crystal & symmetry & case & functional & result \\
\hline
VIr2Rh & P4/mmm & - & PBEsol & lowest optical phonon at the zone centre (negative if imaginary) 125.8 cm⁻¹ \\
MgZn4Se3Te2 & Cm & ε_biax = -2% in the (001) plane & r2SCAN & lowest optical phonon at the zone centre (negative if imaginary) 47.67 cm⁻¹; mean electronic relative permittivity 6.469; long-wavelength refractive index (mean over directions) 2.543 \\
MgHg2Zn3S6 & P3m1 & at 2 GPa & r2SCAN & lowest optical phonon at the zone centre (negative if imaginary) 18.35 cm⁻¹ \\
Pt-Al-Ga compound Pt9Al2Ga & P-3m1 & - & r2SCAN & lowest optical phonon at the zone centre (negative if imaginary) 36.61 cm⁻¹ \\
Sc-Ni-Zn compound Sc3Ni2Zn & P4/mmm & - & r2SCAN & lowest optical phonon at the zone centre (negative if imaginary) 93.57 cm⁻¹ \\
Zr3S4Se2 & C2/m & - & r²SCAN+D3(BJ) & lowest optical phonon at the zone centre (negative if imaginary) 59.44 cm⁻¹ \\
HfZrGe2As2 & P4mm & - & MACE-MPA-0 (machine-learned potential) & lowest optical phonon at the zone centre (negative if imaginary) 80.63 cm⁻¹ \\
Cd3HgSe2Te2 & P3m1 & - & PET-OMat-S (machine-learned potential) & lowest optical phonon at the zone centre (negative if imaginary) 20.90 cm⁻¹ \\
IrAgCu2 & P4/mmm & - & r2SCAN & lowest optical phonon at the zone centre (negative if imaginary) 86.33 cm⁻¹ \\
Ti3C2N & P-3m1 & uniaxial [1-100] strain of +2.4%, laterally clamped & GFN1-xTB (tight binding) & lowest optical phonon at the zone centre (negative if imaginary) 135.6 cm⁻¹ \\
beta1-Cu3Al & Fm-3m & uniaxial strain ε = +1.5% along [111] & r2SCAN & lowest optical phonon at the zone centre (negative if imaginary) 152.4 cm⁻¹ \\
HfTiInAl & P4mm & - & HSEsol & lowest optical phonon at the zone centre (negative if imaginary) 97.81 cm⁻¹ \\
cesium gold fluoride CsAuF5 & C2/m & - & PBEsol & lowest optical phonon at the zone centre (negative if imaginary) 49.70 cm⁻¹ \\
AgCu2AsSe4 & Pmn21 & - & PBEsol & lowest optical phonon at the zone centre (negative if imaginary) 32.76 cm⁻¹ \\
Pt-Cu compound Pt2Cu3 & R-3m & - & HSE06 & lowest optical phonon at the zone centre (negative if imaginary) 42.96 cm⁻¹ \\
V2TaSn & Cmcm & - & PBEsol & lowest optical phonon at the zone centre (negative if imaginary) 88.91 cm⁻¹ \\
CuAl2-type CuIn2 & I4/mcm & - & HSE06 & lowest optical phonon at the zone centre (negative if imaginary) 68.47 cm⁻¹ \\
tungsten oxide WO2 & Fm-3m & - & PET-MAD-S 1.6 (machine-learned potential) & lowest optical phonon at the zone centre (negative if imaginary) 409.8 cm⁻¹ \\
In3AlN3As & Cm & fixed In3AlN3P cell & r2SCAN & lowest optical phonon at the zone centre (negative if imaginary) 92.86 cm⁻¹ \\
Na2SiTeO6 & R3 & - & PBEsol & lowest optical phonon at the zone centre (negative if imaginary) 186.0 cm⁻¹; mean electronic relative permittivity 3.225; long-wavelength refractive index (mean over directions) 1.796; birefringence (extraordinary less ordinary index) -0.232 \\
silver bismuth gallium selenide Ag2BiGaSe4 & I-4 & fixed Ag2InGaSe4 cell & PBEsol & lowest optical phonon at the zone centre (negative if imaginary) -29.25 cm⁻¹ \\
La2NiP2 & I4/mmm & - & HSE12 & lowest optical phonon at the zone centre (negative if imaginary) 66.58 cm⁻¹ \\
Mn4Pd4BiSb3 & P-43m & - & PBEsol & lowest optical phonon at the zone centre (negative if imaginary) 72.19 cm⁻¹ \\
silver gold selenide Ag3AuSe2 & R-3c & - & r2SCAN & lowest optical phonon at the zone centre (negative if imaginary) -30.52 cm⁻¹ \\